Computed values

Crystal	Space group	Theory	Result
MnSi$_{2}$P$_{4}$	Cm	PBEsol	enthalpy of formation -0.28 eV per atom
Mg$_{2}$Si$_{2}$(BF$_{4}$)$_{3}$F$_{9}$	P3	r2SCAN	cell volume per atom 12.0 A^3/atom